First-principles data

[PBE+SOC] PtIn2 in Fm-3m: calculated electronic band gap = 0.00 eV
[HSE06@PBE] Ga4Al2P5Sb in Cm, #8, -0.8% equibiaxial strain in (010): calculated electronic band gap = 1.35 eV